First-principles data

## ferroelectric orthorhombic HfO2, silicon–zirconium complex (Si_Hf–Zr_Hf), charge +1, spin 1/2, about C1 symmetry, nucleus: Si with 6 O at 1.78 to 1.87 Å, part of the defect, 1.78 Å from the atom with the most spin
HSE06 results
remark: the electron may be partly the host's own
net unpaired spin inside the atomic Voronoi polyhedron: -0.013 electrons
s-orbital spin population in the atom's PAW sphere: -0.004 electrons
site-projected net spin of p character (PAW sphere): -0.008 electrons
Nd↑ − Nd↓ in the atom's PAW sphere: -0.003 electrons